First-principles data

Q: What does RPBE//rev-vdW-DF2 give for *Ir(CH2CHCH2)(CO)3 → *Ir(CH2CHCH)(CO)3 + *H on Ir(211) predosed with hydrogen to 5.5 atoms nm⁻² (A = 1.82 nm²) (remark: it binds differently on the clean surface)?
A: The E_TS(covered) − E_TS(clean), both relative to the gas phase is 0.29 eV.

Q: What does r2SCAN meta-GGA give for Cu-for-Ni substitution at the Σ7 [-111] (321) symmetrical tilt GB of NiAl (CsCl prototype) (3.26 solute atoms/nm²)?
A: The minimum Cu–Al separation is 2.42 Å, the minimum Cu–Ni separation is 2.58 Å, the Bader charge on the copper solute is -1.01 e and the normal expansion relative to the clean grain boundary is 0.10 Å.

Q: What does r2SCAN on HSE06 geometries give for Hg incorporated on the Si sublattice (HgSi) in zincblende Si0.5Ge0.5 (an ordered alloy, charge -1, spin 1/2, about Cs symmetry, nucleus: Ge with 3 Si at 2.36 to 2.39 Å and 1 Hg at 2.51 Å, 4.1 Å from the atom with the most spin, mean of 2 alike) (remark: sensitive to the k-mesh; the isotropic part lacks core polarization)?
A: The a_iso(⁷³Ge) is -3.71 MHz and the ⁷³Ge anisotropic hf coupling A_aniso (A∥ = A_iso + 2A_aniso) is -2.09 MHz.

Task: estimate the r2SCAN on HSE06 geometries result for a vacancy–Li defect pair (VN–LiAl) in w-aluminum nitride (charge -2, spin 1/2, about Cs symmetry, nucleus: Li with 3 N at 1.98 to 2.02 Å, part of the defect, 3.14 Å from the atom with the most spin).
Answer: contact hyperfine coupling to the lithium-7 nucleus -2.22 MHz, ⁷Li dipolar hyperfine coupling T (A∥ = a_iso + 2T) 0.61 MHz, ⁷Li quadrupole coupling constant (QCC) -0.29 MHz and Voronoi spin population of the atom 0.015 electrons

Task: estimate the harmonic transition-state theory on RPBE//rev-vdW-DF2 result for the reaction Ru(CH2CHCHCH2)(PhEt)* → Ru(CH2CHCCH2)(PhEt)* + H* on Ru(10-15) precovered with 11.8 H per nm² (1.69 nm² cell, PhEt: ethylbenzene) (remark: an adsorbate's ring lies on the surface, and has nearly left its metal; may be too fast, as any rise to the separated fragments isn't counted).
Answer: log10 of the rate constant of the forward reaction in s⁻¹ at 200 °C 5.5, log10 of the rate constant of the forward reaction in s⁻¹ at 300 °C 6.9 and log10 of the rate constant of the forward reaction in s⁻¹ at 400 °C 7.8

Q: What does r2SCAN+rVV10 with HSE06 band edges give for Pt incorporated on the Al sublattice (PtAl) in cubic ordered AlSb0.75As0.25 [P-43m, no. 215] (ordered alloy) (remark: spin-orbit coupling matters here, and is left out; less sure for a partly filled d or f shell)?
A: The charge-state transition level (+/0) referenced to the VBM is 0.46 eV, the charge-state transition level (+/0) under the CBM is 0.96 eV, the charge-state transition level (0/−) referenced to the VBM is 0.82 eV and the charge-state transition level (0/−) under the CBM is 0.60 eV.

Task: estimate the PBEsol on HSE06 geometries result for C at an interstitial site (C_i) in monoclinic gallium oxide (charge +1, spin 1/2, about C1 symmetry, nucleus: O with 1 C at 1.40 Å and 2 Ga at 1.93 to 2.10 Å, 1.4 Å from the atom with the most spin) (remark: this charge is never the stable one; the sign means little, as η is near 1).
Answer: ¹⁷O C_Q -6.42 MHz

Task: estimate the r2SCAN ΔSCF result for a Sb–Pt defect pair (SbSi–PtSi) in diamond cubic silicon [Fd-3m, no. 227] (charge +1, atom: Sb with 3 Si at 2.50 to 2.56 Å and 1 Pt at 2.55 Å, part of the defect) (remark: such values missed their lab check, which had only other elements; one k-point can split like atoms by about 0.3 eV).
Answer: Sb 3d core-level binding energy shift relative to substitutional Sb on the Si site in charge state +1 -0.55 eV, Sb 3d initial-state CLS vs. Sb_Si (q = +1) -0.48 eV and core-hole screening contribution to the Sb 3d binding-energy shift with respect to substitutional Sb_Si with charge +1 -0.07 eV

Q: What does PBEsol on r2SCAN geometries give for the recoil ejection of O from the surface of initially bare cubic TaN(100), then modified (N replaced by O: 10.4 per nm²) (O recoil perpendicular to and away from the surface, outermost site, 2 O–Ta surface bonds, cell area 0.77 nm², 0 K) (remark: not checked against measurements)?
A: The vertical dissociation energy for removing a neutral oxygen atom at fixed geometry is 9.11 eV.

Q: What does HSE06 hybrid DFT give for the arsenic-vacancy–fluorine complex near the interface of Al2O3-capped cation-terminated In0.5Ga0.5As(001) (4.9 Å beneath interface 1 in In0.5Ga0.5As, upper cation-terminated (001) In0.5Ga0.5As–Al2O3 interface) (remark: one site in one model; shallow levels aren't counted; includes a wider rearrangement of the stack)?
A: The q(E_F = E_VBM), In0.5Ga0.5As is 2 e and the stable charge q at the In0.5Ga0.5As conduction-band edge Fermi level position is 0.00 e.

Q: What does r2SCAN-D4/SMD//B3LYP-D4 give for the aqueous cleavage of the Si-O bond of SiH2(SiH3)-OH (a cluster model of silicon) by water (helped by H3PO4) (3 additional explicit water molecules, 1 M etchant, associative mechanism) (remark: this method missed its lab check; in ωB97M-V/SMD it lies below a neighboring minimum, so is no barrier from that side)?
A: The ΔG_TS1 referenced to the separate reactants (Si–O bond making and H transfer, T = 25 °C) is 52.1 kJ/mol.

Task: estimate the HSE06 hybrid DFT result for N substituting for O, with H added, near the a-Al2O3/a-InGa3Zn2O8 interface (distance from interface 1 into the amorphous InGa3Zn2O8: 0.2 Å) (remark: one site in one model; a nearby site is lower; a lower state of another sort isn't counted; includes a wider rearrangement of the stack; an unsure charge correction; the passivant doesn't stay bonded at the defect; its depth differs with its charge; not checked against measurements).
Answer: energy gain on capture of a free H atom (positive if bound), Fermi level at the a-InGa3Zn2O8 valence band maximum 6.21 eV